BEEF-vdW on rescaled rev-vdW-DF2 geometries predicts that subsurface oxygen occupying an interstitial position in Si-terminated NbSi2(10-12) (O coverage 9.8 atoms/nm² (10 per cell), most weakly bound atom at its most stable subsurface site within 2.15 Å of the surface, the rest staying adsorbed) (remark: the same calculation in rev-vdW-DF2 missed its lab check on pure metals; the layer reconstructs the surface, and other reconstructions may be lower; metastable, as a structure with another adatom moved lies lower; reference state: metastable, as a structure with one of the layer's atoms under the surface lies lower) has an energy relative to O on the surface of 0.24 eV.

RPBE on rescaled rev-vdW-DF2 geometries predicts that interstitial oxygen just below the ruthenium (10-10) surface (4.3 O/nm² adlayer (3 per cell), weakest-bound atom placed in its most stable position 2.15 to 4.3 Å beneath the surface, all others adsorbed) (remark: the same calculation in rev-vdW-DF2 missed its lab check on pure metals) has an energy relative to O on the surface of 3.86 eV.